| compound | space group | theory | remark | ΔH_mix relative to Ni3Sn4 (C2/m) and Pd3Sn4 (C2/m) [meV per atom] |
|---|---|---|---|---|
| Ni2PdSn4 | P1 | hybrid DFT (HSE06) | doubtful: it includes the strain energy of another functional's geometry | 13.94 |